Calculated properties

1. Ga₃AlSb₄ (P4̄3m), missing antimony atom (v_{Sb}), optimal growth conditions for forming the defect: r2SCAN+rVV10 with HSE06 band edges (remark: further charges may be stable) formation energy at the VBM for charge state -3 4.60 eV
2. platinum diarsenide (Pa3̄), missing arsenic atom (v_{As}), optimal growth conditions for forming the defect: r2SCAN with HSE06 band edges (remark: further charges may be stable) formation energy at the VBM for charge state +3 3.30 eV, formation energy at the VBM for charge state 0 2.48 eV, formation energy at the VBM for charge state -1 2.94 eV
3. Li₂ScIO₆ (R3), hydrogen interstitial (Hᵢ), host decomposition products as atomic reservoirs: r2SCAN with HSE06 band edges formation energy at the VBM for charge state +1 -1.52 eV, formation energy at the VBM for charge state 0 1.93 eV, formation energy at the VBM for charge state -1 5.10 eV
4. monoclinic dibarium magnesium disilicate, aluminum atom occupying a magnesium lattice site (Al_{Mg}), optimal growth conditions for forming the defect: r2SCAN with HSE06 band edges formation energy at the VBM for charge state +1 -4.35 eV, formation energy at the VBM for charge state 0 1.35 eV, formation energy at the VBM for charge state -1 7.26 eV